{"compound": "PbB2Se4", "space_group": "I422", "system": "(100) surface, 7.4 Å film", "method": "GGA-PBEsol", "theoretical band gap [eV]": 1.64}
{"compound": "V2Fe3Al", "space_group": "P4/mmm, No. 123", "method": "GGA-PBEsol", "energy of formation [eV per atom]": -0.35}